{"compound": "slab of Ge(111) whose top-layer atoms are each capped with one H", "system": "etch step (*Ge)2GeBr2 + HBr(g) → (*Ge)GeBr3 + *GeH (HBr breaking the Ge-Ge back bond; once the site has reacted with 1 HBr), 1.25 nm² cell", "method": "r2SCAN+rVV10", "length of the new Ge-Br bond in the product [Å]": 2.36, "length of the new Ge-H bond in the product [Å]": 1.53}